Computed values

Compound & Space group & Method & Result \\
\hline
PdMgLa2O6 & P2_1/c, #14 & r2SCAN & formation energy -2.71 eV per atom \\
PrGeO & R-3m, #166 & r2SCAN & density 6.30 g/cm³; energy above competing phases -51 meV/atom \\